Simulation summary

With r2SCAN+rVV10, we obtain for AlAuTe2 (I-42d, #122) a V/N of 29.6 A^3/atom.

With DFT (r2SCAN), we obtain for LaPrNiN2 (Pnma) a shear modulus of elasticity of 61 GPa and an E of 158 GPa.

Calculations on Hf2SrN3 (P-3m1, #164) (spin-orbit: if heavy) with the Boltzmann equation for a metal (r2SCAN, scaled by Ziman's formula, with PBEsol's spin-orbit correction) yield a r2SCAN Ziman electron-phonon resistivity at 77 K, SOC-corrected where applicable of 2.62 μΩ·cm.

With DFT (r2SCAN), we obtain for the (2 1 0) NbTiBa2O6 surface (Fm-3m, #225) a WF of 1.80 eV.

With anisotropic Eliashberg theory in r2SCAN, we obtain for Nb5ScC6 (P4/mmm, #123) (spin-orbit: if heavy) an anisotropic Migdal–Eliashberg critical temperature T_c (r²SCAN, SOC-corrected where applicable) of 14.8 K.

Calculations on Ta4O (P2/c, #13) with DFT-PBEsol yield a density ρ of 16.21 g/cm³, an energy above the lowest-energy combination of other phases of 51 meV per atom and a density of states at the Fermi energy of 0.50 per eV per atom.

With r2SCAN+U, we obtain for CsNaV2Si4O12 (C2/m) a calculated bandgap energy of 1.58 eV.

With r2SCAN+rVV10, we obtain for SnMgNa2 (P63/mmc, #194) a shear modulus of elasticity of 22 GPa and an E of 51 GPa.

With DFT (r2SCAN), we obtain for HfTa3N4 (P-6m2) a shear modulus of elasticity of 223 GPa and an E of 544 GPa.

With DFT-PBEsol, we obtain for the (0 0 1) NiTaB2 surface (Pnma, #62) (spin polarisation off) a WF of 4.53 eV.

With r2SCAN+U, we obtain for the (111) surface of BaV4O11 (Cmc21) a γ_surf of 0.21 J/m2.

With DFT (r2SCAN), we obtain for the (11-20) ordered KTa0.5Nb0.5O3 surface (R3m, #160) a γ_surf of 1.13 J/m2.

Calculations on Sb2TeSe2 (R3m, #160) with r2SCAN+rVV10 with the gap of HSE06, with independent particles yield an extinction coefficient k of the film at 193 nm of 1.41 and a Re(ñ) of the film at 193 nm of 0.94.

Calculations on the (100) surface of Pd2Ga (Pnma) with DFT (r2SCAN) yield a WF of 4.37 eV.

With fully quasi-harmonic phonons in HSE06 (with r2SCAN's k-mesh correction), we obtain for WAlO4 (C2/m, #12) a mean linear thermal expansivity at T = 300 K from fully quasi-harmonic HSE06 phonons of 4.1 ×10⁻⁶ K⁻¹.

Calculations on Be4CuO4F (P3m1, #156) with Boltzmann equation in r2SCAN+U yield a relative contribution of phonon coherences to the lattice thermal conductivity at 300 K (BTE, r2SCAN+U) of 0.14 %, a κ_L,max/κ_L,min at 300 K from the r²SCAN+U phonon BTE of 3.71, a r2SCAN+U BTE phonon thermal conductivity κ_ph in the direction of poorest heat conduction at 300 K of 35.15 W/m·K, a r2SCAN+U BTE mode-averaged phonon linewidth normalized by frequency at 300 K of 0.35 %, a r2SCAN+U BTE lattice thermal conductivity κ_lat at 300 K, averaged over x, y and z of 98.72 W/m·K and an average κ_lat (r2SCAN+U, 300 K, grain size 20 nm) of 25.5 W/m·K.

With DFT (r2SCAN), we obtain for Rb3O (P63/mcm, #193) a variation of reflectance R with polarisation at 633 nm of 5 points.

With hybrid DFT (HSE06), we obtain for Ba3Al2Bi4 (C2/c) a heat of formation of -0.74 eV per atom.

With HSEsol, we obtain for CaAlO4B (Ccc2, #37) (remark: without LO-TO splitting) a highest Γ-point phonon frequency of 1417 cm⁻¹.

Calculations on VCuK2Se2S2 (C2, #5) with DFT (r2SCAN) yield a density ρ of 3.27 g/cm³, an energy above the lowest-energy combination of other phases of 8 meV per atom and a cohesive energy (E_coh) of 3.78 eV per atom.

Calculations on ReMo (Pm-3m, #221) with DFT (r2SCAN) yield a V/N of 15.2 A^3/atom.

With r2SCAN+rVV10, we obtain for ordered K0.5Na0.5Cu3S2 (P-3m1, #164) a V/N of 21.2 A^3/atom.

Calculations on NbTe3I (C2/c) (temperature: 600, bands: hse06, doping: 19) with Boltzmann transport at a constant relaxation time (r2SCAN's bands fitted to HSE06's, with spin-orbit coupling) yield a thermopower at n = 10¹⁹ cm⁻³ and T = 600 K within the constant scattering time approximation of -452 μV/K, an electron inertial (conductivity) effective mass at 600 K for n = 10¹⁹ cm⁻³ of 1.36 m_e, a complexity factor at 600 K under 10¹⁹ cm⁻³ electron doping of 1.4, a maximum n-type power factor at 600 K (τ = 10 fs) of 15.0 μW/(cm K²), an n-type PF_max (best axis, 600 K, τ = 10 fs) of 34.9 μW/(cm K²) and an n-type power factor anisotropy at 600 K (best-axis peak over worst-axis value at the same doping) of 6.9.

Calculations on AlGe2Si2As (Imm2, #44) (temperature: 300) with Boltzmann equation in r2SCAN yield an isotropic average of the lattice thermal conductivity at 300 K at the r2SCAN level of 69.0 W/m·K, a κ_lat along the lowest-conductivity axis (T = 300 K, BTE, r²SCAN) of 52.64 W/m·K, a ratio of maximum to minimum directional lattice thermal conductivity at 300 K from the Boltzmann transport equation with the r2SCAN functional of 1.59, an average phonon linewidth-to-frequency ratio at 300 K from the Boltzmann transport equation with r2SCAN of 0.21 % and a relative coherence contribution to the lattice thermal conductivity at 300 K (BTE, r2SCAN) of 0.99 %.